Calculated properties

Al1 C1 Ta1 Ti1 (space group P-6m2, No. 187), S_C, 1 in 8 by hybrid DFT (HSE06) → substitution energy 1.53 eV
Co3 Ga1 Sc4 (space group P4/mmm, No. 123) by DFT (PBEsol) → lattice constant a 3.115 Å, lattice constant c 12.76 Å, density 5.720 g/cm³, mean distance to the nearest neighbour 2.686 Å, mean distance from Ga to its 14 nearest neighbours 2.993 Å
CaZnSi (space group P63/mmc), neutral Si vacancy, 24-atom cell, from the pure elements by hybrid DFT (HSE06) (remark: doubtful: it includes the strain energy of another functional's geometry) → defect formation energy 2.17 eV
Al2 Ba2 Ca1 Pt7 (space group C2/m, No. 12) by hybrid DFT (HSE06) → density of states within about 0.4 eV of the Fermi level 0.289 states/eV per atom
Mo5 N6 W1 (space group R32, No. 155), neutral V_Mo (site 3 of 3), 48-atom cell, from the pure elements by hybrid DFT (HSE06) (remark: doubtful: it includes the strain energy of another functional's geometry) → defect formation energy -1.36 eV
Gd2CuO4 (space group Cmce), neutral Gd-on-Cu antisite, 28-atom cell by DFT (PBEsol) → mean outward shift of the defect site's first shell of neighbours 0.046 Å, largest shift of a host atom 0.253 Å
Fe1 Na4 O3 (space group Cc, No. 9), neutral V_Na (site 4 of 4), 32-atom cell, from the pure elements by DFT (PBEsol) → defect formation energy 1.13 eV
L12 AuCu3 (space group Pm-3m), Pb substituting for Au, 1 in 8 by hybrid DFT (HSE06) (remark: doubtful: it includes the strain energy of another functional's geometry) → substitution energy 0.92 eV
Ag3 Sn1, (100)-cut slab, about 9 Å thick ({11-20} on the underlying hexagonal axes), with Cu for the outermost Ag by DFT (r2SCAN) (remark: doubtful) → density of states within about 0.2 eV of the Fermi level 0.430 states/eV per atom
hexagonal Pd2Ge by optB88-vdW → density of states within about 0.4 eV of the Fermi level 0.254 states/eV per atom
Au1 Pd4 Pt3 (space group C2/m, No. 12), neutral V_Pt (next to 8 Pd and 4 Pt), 32-atom cell, from the pure elements by hybrid DFT (HSE06) (remark: doubtful: it includes the strain energy of another functional's geometry) → defect formation energy 1.38 eV
B1 C2 Cs1 F8 (0 1 0) (space group P2_1/m, No. 11), 3.8 Å film by N12 → electron affinity 1.57 eV